Simulation summary

monoclinic CdSnAsSb (Cc) by r²SCAN => smallest interatomic separation 2.643 angstrom
monoclinic Ti2V3Si4 (P2_1/c) by r²SCAN => smallest interatomic separation 2.337 angstrom
monoclinic Fe8Al2Si (C2/m) by PBEsol => smallest interatomic separation 2.356 angstrom
monoclinic In3BiTe (P2_1/m) by PBEsol => smallest interatomic separation 3.004 angstrom
monoclinic zirconia by PBEsol => smallest interatomic separation 2.052 angstrom
MoAs2 (C2/m) by r²SCAN => smallest interatomic separation 2.438 angstrom
monoclinic Tl2Se5 (C2/m) by HSE06 => smallest interatomic separation 2.349 angstrom
monoclinic In3Ga2Sn2 (C2/m) by PBEsol => smallest interatomic separation 2.702 angstrom
YScN2 (C2/m) by r²SCAN => smallest interatomic separation 2.279 angstrom
monoclinic Cu2RhSe4 (P2/m) by r²SCAN => smallest interatomic separation 2.368 angstrom
monoclinic Y4CuIn (P2_1/m) by r²SCAN => smallest interatomic separation 2.710 angstrom
monoclinic Cu2HgGeSSe3 (Cm) by r²SCAN => smallest interatomic separation 2.265 angstrom